According to r2SCAN+rVV10, a freestanding (111) film of cubic-phase CeO2 (fluorite, space group Fm-3m) with a thickness of 5 cation layers (under +2% biaxial strain, clean surfaces) (remark: not checked against measurements) has a surface energy γ (mean of both faces, relative to the equally strained crystal) of 1.16 J/m², an energy relative to the bulk cubic (fluorite, Fm-3m) phase without strain of 406.0 meV per cation, an energy of the equally strained crystal that it was cut from relative to the bulk cubic (fluorite, Fm-3m) phase without strain of 22.9 meV per cation and an unsigned vacuum potential jump ΔV_vac between opposite faces of 0.00 eV.
According to HSE06 on r2SCAN+rVV10 geometries, P21/c Hf0.5Zr0.5O2 with C substituting on 3.12% of anion sites, charge-balanced by O vacancies at 3.12% site concentration (σ = 0, single SQS configuration, Hf16Zr16C2O60) (remark: not checked against measurements) has a total energy relative to the ferroelectric orthorhombic phase (Pca21) of -61.5 meV per formula unit.
At the HSE06 ΔSCF on r2SCAN+rVV10 geometries level, a surface Zr atom (bonded to 6 O, and to Cl of the adsorbate; 1.3 Å below the adsorbate-free surface's top heavy atom; one of 3 alike) beside intact adsorbed TiCl4 on bare (-111) surface of monoclinic ZrO2 (adsorbed at a surface density of 0.75 × 10¹⁴ per cm²) (remark: its lab check passed, but had no case like this; its calibration, in a metal, may not carry over; less sure for a transition metal in a compound) shows a Zr 3d5/2 core ionization energy (relative to the vacuum level of the surface with no adsorbate, calibrated using one experimental peak) of 186.86 eV.
According to HSE06, an N-vacancy–2H complex near the interface of a Si3N4 overlayer on Si(001) (2.1 Å into the a-Si3N4 from interface 1) (remark: one site in one model; the defect moves or rebonds away from this site) has a net spin magnetic moment in charge state +3 of 0.00 Bohr magnetons.
At the HSE06 on r2SCAN geometries level, an O atom (bonded to 1 In and 2 Ga; 2.68 Å from the defect) at an O vacancy holding one H (charge -1; as H on metal; the missing O was bonded to 1 In and 2 Ga; nearest metals Ga at 1.8 Å, In at 2.1 Å, Ga at 2.1 Å, Ga at 3.4 Å and Ga at 3.6 Å) in amorphous ternary oxide containing indium and gallium in a mole ratio of 1 to 5 (remark: such values missed their lab check; a learned potential made the glass; metals trap two of the electrons, and in HSE06 such forms are almost never as stable as charge +1) shows a nuclear quadrupole coupling constant C_Q of ¹⁷O of 5.16 MHz.
At the HSE06 ΔSCF on r2SCAN+rVV10 geometries level, a C atom (bonded to 2 C and N) of intact adsorbed aniline on clean (010) surface of β-Ga2O3 (adsorbed at a surface density of 0.73 × 10¹⁴ per cm²) (remark: not checked against measurements; the surface is metastable, as it has a lower form) shows a shift in carbon 1s binding energy from that of carbon bonded to nitrogen and 2 carbon atoms in aniline vapour of 0.85 eV.
At the PBE0-D3(BJ)/SMD//B3LYP-D4 level, aqueous-phase scission of the tin–oxygen bond in Sn(OH)-OSnOH (a molecular model for SnO) by H3PO4 (explicit solvation by 3 further H2O, 1 mol dm⁻³ etchant, mechanism in which the metal first coordinates the new ligand) (remark: this method missed its lab check; rough, as its top isn't a saddle; the metal has fewer neighbors than in many solids, so may react far more easily than its film; the metal may hold too few waters; ωB97M-V's barriers on metals are below measured ones; forms with a further bridge, which can be much lower, were left out) shows a Gibbs free energy of activation ΔG‡ at 25 °C for the greatest climb from the reactants or any previously reached minimum of 24.3 kJ mol⁻¹ and a log10 of the Eyring rate constant per bond (s⁻¹) at 25 °C and 1 M etchant of 8.5.
At the harmonic transition-state theory on rev-vdW-DF2 level, the surface reaction Mo(CH2CHCH2)4(ads) → Mo(CH2CHCH2)3(ads) + CH2CHCH2(ads) on Mo(110) at an initial CH2CHCH2 coverage of 2.9 nm⁻² (1.75 nm² surface supercell) (remark: this method missed its lab check on clean surfaces' barriers; the layer rearranges into a higher form than its reference, and a lower one may exist; the search may have missed a lower arrangement of the layer; no saddle, and the path may rise further; may be too fast, as any rise to the separated fragments isn't counted) shows a log10 of the forward rate constant in s⁻¹ at 200 °C of 9.1, a log10 of the forward rate constant in s⁻¹ at 300 °C of 9.8 and a log10 of the forward rate constant in s⁻¹ at 400 °C of 10.3.
At the HSEsol level, interstitial fluorine next to interstitial fluorine (F_i–F_i) in fluorite CaF2 (most stable geometry for each charge state) (remark: not checked against measurements) shows a relaxation volume of the defect with charge 0 of 15.1 Å³.
At the HSE06 on r2SCAN+rVV10 geometries level, wurtzite-structure Al0.75Sc0.25N containing 2.08 at.% zinc and 2.08 at.% hafnium relative to total cations (stress-free, one Al34Sc12HfZnN48 SQS, homogeneous ferroelectric reversal along the path through the layered-hexagonal nonpolar reference) (remark: not checked against measurements) shows a polarization switching barrier of 111.5 meV per formula unit.
At the LAK on r2SCAN geometries level, an O atom (bonded to 2 In and 1 Ga; 2.81 Å from the defect) at an O vacancy holding one H (charge +1; as H on metal; the missing O was bonded to 1 In and 3 Ga; nearest metals Ga at 1.9 Å, Ga at 1.9 Å, Ga at 2.4 Å, In at 2.7 Å and Ga at 3.2 Å) in amorphous ternary oxide containing indium and gallium in a mole ratio of 1 to 2 (remark: such values missed their lab check; a learned potential made the glass) shows a nuclear quadrupole coupling constant C_Q of ¹⁷O of 4.78 MHz.
According to HSE06 ΔSCF on r2SCAN+rVV10 geometries, a Cl atom (bonded to Ta; one of 5 alike) of intact adsorbed TaCl5 on Si(100)-(2×1) slab with one NH2 at the same end of every dimer in a row and one H at the opposite end (adsorbed at a surface density of 0.85 × 10¹⁴ per cm²) (remark: its lab check passed, but had no case like this; less sure, as electrons probably drifted into a level that the hole pulls down) has a Cl 2p3/2 core ionization energy (relative to the vacuum level of the surface with no adsorbate, calibrated using one experimental peak) of 203.45 eV.
At the r2SCAN+rVV10 level, a shorted thin-film capacitor of wurtzite-structured AlN(0001) with O-terminated IrO2(101) as top and bottom electrodes (8 cation planes thick, rutile IrO2 strained to fit the film, single domain, polarized from bottom to top, with one N vacancy in the outermost layer at the top interface, one per 50 Å², neutral cell, planes counted from the interface that the polarization points away from) (remark: not checked against measurements; an electrode reconstructed) shows a PDOS of cation plane 1 at the Fermi level of 0.0080 per eV per cation, a PDOS of cation plane 2 at the Fermi level of 0.00053 per eV per cation, a PDOS of cation plane 3 at the Fermi level of 6.8e-05 per eV per cation, a PDOS of cation plane 4 at the Fermi level of 2.2e-05 per eV per cation, a PDOS of cation plane 5 at the Fermi level of 7.7e-05 per eV per cation and a PDOS of cation plane 6 at the Fermi level of 0.00075 per eV per cation.
At the rev-vdW-DF2 level, an ordered monolayer of the alcohol C10H5F17O (R-OH → RO* + H*, R = 1H,1H,2H,2H-perfluorodecyl, H* on a surface anion) on clean wurtzite ZnO(10-10) (2.39 molecules/nm², 2 per cell) (remark: this kind of calculation missed its lab check; such changes were mostly too negative; protons moved, so the layer isn't quite the equation's product) shows a work function change upon coating (vacuum level shift, no band bending) of 0.02 eV.
At the DD-PBE0 on HSE06 geometries level, tantalum on the hafnium site next to scandium on the hafnium site (TaHf–ScHf) in monoclinic HfO2 (charge +1, spin 1/2, about C1 symmetry, nucleus: O with 3 Hf at 2.04 to 2.18 Å, 2.72 Å from the atom with the most spin) shows a ¹⁷O A_iso of -9.71 MHz, an anisotropic ¹⁷O hyperfine coupling constant b (A∥ = a + 2b) of -9.70 MHz and a Voronoi atomic spin population ρ of 0.055 electrons.
At the PBEsol ΔSCF on HSE06 geometries level, the mean line of the regular Hf atoms inside the amorphous HfO2 in a stack of (001) silicon with HfO2 over a nitrogen-containing SiO2 interlayer (remark: one small model of the interface) shows a difference of the Hf 4f binding energy from that of gaseous HfF4 (the solid's counted from the valence band maximum of Si, and the gas's from the vacuum level) of -8.14 eV.